First-principles data

γ-CuTi-type AgTi by r2SCAN meta-GGA => mean density of states in a window of roughly ±0.2 eV centred on EF 0.499 states/eV per atom, isotropically averaged Drude plasma energy 4.447 eV, unscreened plasma energy in the basal plane 4.831 eV, unscreened plasma frequency along c 3.558 eV, product of resistivity and electron mean free path, averaged over directions 17.51 10⁻¹⁶ Ω m², basal-plane resistivity scaling figure of merit (ρ0λ) 16.55 10⁻¹⁶ Ω m²